DFT results

beta-Si3N4 (0001) with 6.0 OH and 6.0 NH groups per nm², acetic acid adsorbed, slab cell with a surface area of 1.50 nm²
functional: transition-state theory on optB88-vdW//r2SCAN+rVV10
remark: not checked against measurements; the slab has a lower form
Arrhenius activation energy of molecular desorption at 250 °C: 0.73 eV
log10 of the rate coefficient for molecular desorption in s⁻¹ at 150 °C: 8.0
log10 of the rate coefficient for molecular desorption in s⁻¹ at 250 °C: 9.6
log10 of the rate coefficient for molecular desorption in s⁻¹ at 350 °C: 10.8
log10 of the rate coefficient for molecular desorption in s⁻¹ at 450 °C: 11.5

amorphous SiO2 with 4.1 OH per nm², Mo(C6H6)2 adsorbed, 1.45 nm² cell
functional: transition-state theory on ωB97M-V//r2SCAN+rVV10
remark: not checked against measurements; a structure isn't fully relaxed; one patch of a glass that a learned potential made; the slab has a lower form
Arrhenius activation energy of molecular desorption at 250 °C: 1.00 eV
log10 of the rate coefficient for molecular desorption in s⁻¹ at 150 °C: 4.8
log10 of the rate coefficient for molecular desorption in s⁻¹ at 250 °C: 7.1
log10 of the rate coefficient for molecular desorption in s⁻¹ at 350 °C: 8.6
log10 of the rate coefficient for molecular desorption in s⁻¹ at 450 °C: 9.7

bare molybdenum(110), MoCl5 adsorbed on a full inhibitor layer of pyridine (bound by pyridine → C5H4N* + ½ H2; 4.6 per nm²), less one molecule per cell,, slab cell with a surface area of 1.54 nm²
functional: transition-state theory on optB88-vdW//r2SCAN+rVV10
remark: not checked against measurements; the adsorbed precursor is ionized, so this holds only at about one per cell; with estimated vibrations
Arrhenius activation energy of molecular desorption at 400 °C: 2.15 eV
log10 of the rate coefficient for molecular desorption in s⁻¹ at 250 °C: -3.9
log10 of the rate coefficient for molecular desorption in s⁻¹ at 400 °C: 0.7
log10 of the rate coefficient for molecular desorption in s⁻¹ at 550 °C: 3.6

non-crystalline HfO2 with 6.7 surface OH groups per square nanometer, butyltrihydroxysilane adsorbed, slab cell with a surface area of 1.19 nm²
functional: transition-state theory on optB88-vdW//r2SCAN+rVV10
remark: not checked against measurements; one patch of a glass that a learned potential made
Arrhenius activation energy of molecular desorption at 250 °C: 1.84 eV
log10 of the rate coefficient for molecular desorption in s⁻¹ at 150 °C: -1.4
log10 of the rate coefficient for molecular desorption in s⁻¹ at 250 °C: 2.8
log10 of the rate coefficient for molecular desorption in s⁻¹ at 350 °C: 5.7
log10 of the rate coefficient for molecular desorption in s⁻¹ at 450 °C: 7.7

bare TiN(100) surface, WF6 adsorbed on a full inhibitor layer of acetic acid (bound by AcOH → C2H3O2* + ½ H2; 5.6 per nm²), less one molecule per cell,, slab cell with a surface area of 1.78 nm²
functional: transition-state theory on r2SCAN+rVV10
remark: not checked against measurements; with estimated vibrations
Arrhenius activation energy of molecular desorption at 400 °C: 2.49 eV
log10 of the pre-exponential for desorption of the adsorbed molecule without reaction, in s⁻¹, at 400 °C: 17.9
log10 of the rate coefficient for molecular desorption in s⁻¹ at 250 °C: -6.1
log10 of the rate coefficient for molecular desorption in s⁻¹ at 400 °C: -0.7
log10 of the rate coefficient for molecular desorption in s⁻¹ at 550 °C: 2.6

bare tungsten(110), bis(cyclopentadienyl)dimethylhafnium adsorbed on a full inhibitor layer of bis(dimethylamino)dimethylsilane (bound by SiMe2(NMe2)2 → SiC4H12N* + C2H6N*; 1.3 per nm²), less one molecule per cell,, slab cell with a surface area of 1.48 nm²
functional: transition-state theory on optB88-vdW//r2SCAN+rVV10
remark: not checked against measurements; with estimated vibrations
Arrhenius activation energy of molecular desorption at 250 °C: 1.66 eV
log10 of the rate coefficient for molecular desorption in s⁻¹ at 150 °C: 0.5
log10 of the rate coefficient for molecular desorption in s⁻¹ at 250 °C: 4.3
log10 of the rate coefficient for molecular desorption in s⁻¹ at 350 °C: 6.8

bare ruthenium(0001), (cyclopentadienyl)tris(dimethylamido)hafnium adsorbed on a full inhibitor layer of C6H6 (bound by C6H6 → C6H6*; 2.5 per nm²), less one molecule per cell,, slab cell with a surface area of 1.57 nm²
functional: transition-state theory on optB88-vdW//r2SCAN+rVV10
remark: not checked against measurements; with estimated vibrations
Arrhenius activation energy of molecular desorption at 250 °C: 1.53 eV
log10 of the rate coefficient for molecular desorption in s⁻¹ at 150 °C: 5.6
log10 of the rate coefficient for molecular desorption in s⁻¹ at 250 °C: 9.1
log10 of the rate coefficient for molecular desorption in s⁻¹ at 350 °C: 11.5

amorphous TiO2 with 4.1 OH per nm², HfCl4 adsorbed on a full inhibitor layer of 3-hexyne (bound by hexyne + H* → C6H11*; 2.7 per nm²), 1.46 nm² cell
functional: transition-state theory on HSE06-D3(BJ)//r2SCAN+rVV10
remark: not checked against measurements; one patch of a glass that a learned potential made; with estimated vibrations
Arrhenius activation energy of molecular desorption at 250 °C: 2.11 eV
log10 of the rate coefficient for molecular desorption in s⁻¹ at 150 °C: -7.3
log10 of the rate coefficient for molecular desorption in s⁻¹ at 250 °C: -2.5
log10 of the rate coefficient for molecular desorption in s⁻¹ at 350 °C: 0.7